CuO4Sc2 (I4/mmm, No. 139) by MACE-MPA-0 (machine-learned potential) -> G_Hill 42.05 GPa, Hill Young's modulus EH 115.0 GPa, elastic stiffness coefficient c11 329.2 GPa, elastic stiffness coefficient c12 188.6 GPa, elastic stiffness coefficient c13 24.76 GPa, elastic stiffness coefficient c33 238.2 GPa
La2Si2O7 (Fd-3m) by MACE-MPA-0 (machine-learned potential) -> G_Hill 98.21 GPa, Hill Young's modulus EH 252.5 GPa, elastic stiffness coefficient c11 320.2 GPa, elastic stiffness coefficient c12 134.0 GPa, elastic stiffness coefficient c44 101.8 GPa, VRH Poisson's ratio 0.285
TaIrNi2 (P4/mmm), on the lattice of TaCoNi2 by SevenNet-l3i5 (machine-learned potential) -> G_Hill 94.84 GPa, Hill Young's modulus EH 263.3 GPa, elastic stiffness coefficient c11 567.8 GPa, elastic stiffness coefficient c12 498.3 GPa, elastic stiffness coefficient c13 271.7 GPa, elastic stiffness coefficient c33 449.4 GPa
Ti4W5 (P-3m1, No. 164) by PET-OMAD-S (machine-learned potential) -> G_Hill 34.67 GPa, Hill Young's modulus EH 97.93 GPa, elastic stiffness coefficient c11 232.2 GPa, elastic stiffness coefficient c12 159.5 GPa, elastic stiffness coefficient c13 157.4 GPa, elastic stiffness coefficient c33 263.3 GPa
TaCoNi2Al4 (P4/mmm) by PET-OMat-S (machine-learned potential) -> G_Hill 66.82 GPa, Hill Young's modulus EH 174.2 GPa, elastic stiffness coefficient c11 245.7 GPa, elastic stiffness coefficient c12 86.82 GPa, elastic stiffness coefficient c13 119.0 GPa, elastic stiffness coefficient c33 190.2 GPa
Cu2TeI6 (R-3) by optB88-vdW -> G_Hill 7.04 GPa, Hill Young's modulus EH 18.41 GPa, elastic stiffness coefficient c11 33.06 GPa, elastic stiffness coefficient c12 13.02 GPa, elastic stiffness coefficient c13 9.26 GPa
HfSSe7Sn3 (P3m1, No. 156) by SevenNet-l3i5+D3(BJ) (machine-learned potential) -> G_Hill 16.59 GPa, Hill Young's modulus EH 42.24 GPa, elastic stiffness coefficient c11 91.67 GPa, elastic stiffness coefficient c12 34.71 GPa, elastic stiffness coefficient c13 14.08 GPa, elastic stiffness coefficient c33 27.43 GPa
CaGeSeO6 (P312) by r2SCAN -> G_Hill 69.00 GPa, Hill Young's modulus EH 175.8 GPa, elastic stiffness coefficient c11 307.2 GPa, elastic stiffness coefficient c12 123.5 GPa, elastic stiffness coefficient c13 59.73 GPa
C5NbSi3V (P3m1, No. 156) by SevenNet-l3i5 (machine-learned potential) -> G_Hill 67.00 GPa, Hill Young's modulus EH 179.8 GPa, elastic stiffness coefficient c11 298.9 GPa, elastic stiffness coefficient c12 123.0 GPa, elastic stiffness coefficient c13 132.9 GPa, elastic stiffness coefficient c33 328.1 GPa
MoPt5 (P-62m, No. 189) by MACE-MPA-0 (machine-learned potential) -> G_Hill 78.81 GPa, Hill Young's modulus EH 214.5 GPa, elastic stiffness coefficient c11 381.5 GPa, elastic stiffness coefficient c12 210.0 GPa, elastic stiffness coefficient c13 186.5 GPa, elastic stiffness coefficient c33 388.3 GPa
Ti2WP2 (P4/mbm), on the lattice of Ti2WB2 by PET-MAD-S 1.6 (machine-learned potential) -> G_Hill 209.1 GPa, Hill Young's modulus EH 539.0 GPa, elastic stiffness coefficient c11 723.2 GPa, elastic stiffness coefficient c12 343.3 GPa, elastic stiffness coefficient c13 293.6 GPa, elastic stiffness coefficient c33 561.2 GPa
CdPb4Se5 (I4/mmm, No. 139) by PBEsol -> G_Hill 26.99 GPa, Hill Young's modulus EH 69.14 GPa, elastic stiffness coefficient c11 87.33 GPa, elastic stiffness coefficient c12 52.36 GPa, elastic stiffness coefficient c13 16.06 GPa